DFT results

ZnWO4(010) deposited on TeO2(101) was studied in r2SCAN+rVV10, where its ideal work of separation (W_sep) equals 0.583 J/m2, its shortest distance across the interface equals 2.19 angstrom and its interfacial dipole equals 0.509 eV.
Within r2SCAN+rVV10, KErS2(10-14) deposited on cubic GeTe(110) is found to have an ideal work of separation (W_sep) of 0.412 J/m2, a shortest distance across the interface of 2.46 angstrom and an interfacial dipole of -0.851 eV.
α-W(110) deposited on Pt2Si(101) was studied in r2SCAN+rVV10, where its ideal work of separation (W_sep) equals 3.85 J/m2, its shortest distance across the interface equals 2.56 angstrom and its work function of W minus that of Pt2Si equals -0.0655 eV.
Within r2SCAN+rVV10, LaScO3(001) deposited on BaSnO3(110) is found to have an ideal work of separation (W_sep) of 3.23 J/m2, a shortest distance across the interface of 2.03 angstrom and an interfacial dipole of -0.183 eV.
Within r2SCAN+rVV10, Fm-3m Pt(100) on Fd-3m ZrW2(111), fit 4 is found to have an ideal work of separation (W_sep) of 6.61 J/m2, a shortest distance across the interface of 2.48 angstrom and a work function of Pt minus that of ZrW2 of 0.791 eV.
ZrMo2(111) deposited on Ru(10-11), fit 2 was studied in r2SCAN+rVV10, where its ideal work of separation (W_sep) equals 5.99 J/m2, its shortest distance across the interface equals 2.47 angstrom and its work function of ZrMo2 minus that of Ru equals -0.428 eV.
Within r2SCAN+rVV10, ThN(100) deposited on Co2MnSn(100), fit 2 is found to have an ideal work of separation (W_sep) of 3.10 J/m2, a shortest distance across the interface of 1.99 angstrom and a work function of ThN minus that of Co2MnSn of -1.95 eV.
Within r2SCAN+rVV10, Fm-3m Cu(111) on Pm-3m ScAl3(111) is found to have an ideal work of separation (W_sep) of 3.04 J/m2, a shortest distance across the interface of 2.39 angstrom and a work function of Cu minus that of ScAl3 of 0.573 eV.
Within r2SCAN+rVV10, LaPb3(100) deposited on SrZrN2(10-14) (remark: this method failed a lab check: work of separation) is found to have an ideal work of separation (W_sep) of 1.46 J/m2.
NiAl(111) deposited on SrSb2O6(10-11) was studied in r2SCAN+rVV10 (remark: this method failed a lab check: work of separation), where its ideal work of separation (W_sep) equals 2.34 J/m2.
P63/mmc AgAlO2(11-20) on C2/c BiVO4(110) was studied in r2SCAN+rVV10, where its ideal work of separation (W_sep) equals 1.16 J/m2, its shortest distance across the interface equals 1.82 angstrom and its interfacial dipole equals 0.0573 eV.
Within r2SCAN+rVV10, Cu(110) deposited on V3Sb(110), fit 3 is found to have an ideal work of separation (W_sep) of 4.30 J/m2, a shortest distance across the interface of 2.48 angstrom and a work function of Cu minus that of V3Sb of 0.678 eV.